DFT results

Q: What does r2SCAN+rVV10 give for monoclinic Pr4BBr5 in C2/m (remark: 4f levels left out)?
A: The calculated band gap is 0.00 eV.

As measured, HfS3 (P21/m) has an optical gap of 2.8 eV (ZrSe3 type, optical absorption).
Q: What does HSE06+D3 give for monoclinic hafnium trisulfide (HfS3) in P21/m?
A: The calculated band gap is 1.88 eV.

Task: estimate the HSE06 hybrid DFT result for trigonal Ca4Ta2O9 in P-3c1.
Answer: calculated band gap 6.31 eV

Q: What does HSE06 hybrid DFT give for tetragonal In2SiSe in I-42d?
A: The calculated band gap is 1.06 eV.